MACE-MPA-0 (machine-learned potential) run on Cu2Pt2AsPS4 (space group Cm), P = 8 GPa finished: minimum optical phonon frequency ω_min at the Γ point (imaginary modes negative) = 85.32 cm⁻¹
r²SCAN+rVV10 run on Heusler GaNi2Ta finished: density of states within about 0.2 eV of the Fermi energy = 0.508 states/eV per atom, mean magnitude of the group velocity on the Fermi surface = 3.922 10⁵ m/s